First-principles data

When orthorhombic cadmium diphosphide (under biaxial strain of +2.4% in the (001) plane, other dimensions fixed) is calculated with HSE06, the average nearest-neighbor distance is 2.333 angstrom, the shortest P–X distance (X in the first shell) is 2.187 angstrom and the maximum first-shell bond length around phosphorus is 2.225 angstrom. We ran r²SCAN on ordered CaZn0.5Cd1.5GaAl in C2 (shear strain of +2.25% between the [001] and [010] directions) and found that its average nearest-neighbor distance is 2.716 angstrom, its shortest Ca–X distance (X in the first shell) is 3.213 angstrom and its maximum first-shell bond length around calcium is 3.775 angstrom.